Crystal; Symmetry; Case; Functional; Remark; net magnetic moment μ [μB/atom]
CdMnSi; P4/nmm, No. 129; at the lattice parameters of MgMnSi; rVV10; -; 0.5
ErP; Fm-3m; -; DFT (PBEsol); not the ground state; 1.4